Computed values

[r2SCAN+rVV10 with HSE06 band edges] film of NiSi (011) on AlGaN2 (010) [wurtzite (10-10)] (remark: this method failed a lab check: a barrier's change between two metals on one substrate): electron barrier = 1.73 eV, hole barrier = 2.66 eV
[DFT (r2SCAN)] ScZn12 on α-Ga2O3(0001): interface energy = -2.85 J/m²
[r2SCAN+rVV10] P21/c LaTaO4(001) on Ia-3 Dy2O3(110): work of separation = 2.31 J/m², shortest distance across = 2.06 Å, interface dipole = 1.46 eV
[r2SCAN with HSE06 band edges] Pt3Ni on amorphous HfO2 (remark: a learned potential made the glass; doubtful): hole barrier = 2.898 eV
[r2SCAN+rVV10] AlGaN2 (010) on top of TiN (100) (remark: an idealized interface; this method failed its lab check): inverse interface capacitance with frozen ions = -1.3 m²/F, added equivalent oxide thickness with frozen ions = -0.5 Å
[r2SCAN+rVV10] TiSi (210) on top of Ca2ZnN2 (001): shortest distance across = 2.01 Å, interface dipole = 3.30 eV
[r2SCAN+rVV10 with HSE06 band edges] Sr3V2O8 (01-12)/KLaO2 (10-14) junction: valence offset (film less substrate) = -2.11 eV, conduction offset (film less substrate) = -2.01 eV
[r2SCAN+rVV10] hexagonal C (0001) on top of HfGe2 (021): work of separation = 0.34 J/m², shortest distance across = 3.30 Å, contact potential = -0.39 eV
[r2SCAN+rVV10] PaAs2 (101) on top of InS (010) (remark: this method failed a lab check: work of separation): work of separation = 1.57 J/m²
[DFT (r2SCAN)] Si (110) contacted by MoSi2, with interfacial Hf: interface energy = 1.23 J/m²
[r2SCAN+rVV10] AlF3 (10-14) on top of TiAl (101) (remark: this method missed its lab check): static permittivity of the film along the normal = 4.97
[r2SCAN with hybrid band edges] amorphous LaO1.29N0.14 on top of 4H-SiC (remark: a learned potential made the glass): hole barrier = 0.559 eV
[DFT (r2SCAN)] CdSe (0001) contacted by Au5Sn: interface energy = 0.26 J/m²
[r2SCAN+rVV10 with HSE06 band edges] film of TaC (100) on BaMg2P2 (0001) (remark: this method failed a lab check: a barrier's change between two metals on one substrate): electron barrier = 0.52 eV, hole barrier = 1.24 eV
[DFT (r2SCAN)] largely disordered NiTa–amorphous ZrO2 interface, with 7 interfacial O atoms per nm² (remark: a learned potential made the glass; this method failed its lab check): effective work function = 4.088 eV
[r2SCAN+rVV10 with HSE06 band edges] Cu2SnS3 (010)/PbSe (110) junction: valence offset (film less substrate) = -0.43 eV